First-principles data

Q: What does r2SCAN+rVV10 give for sodium diselenide (space group P63/mmc)?
A: The cell volume per atom is 24.7 Å³ per atom.

Task: estimate the DFT (r2SCAN) result for FeCaLiF6 (space group P42nm).
Answer: cell volume per atom 12.5 Å³ per atom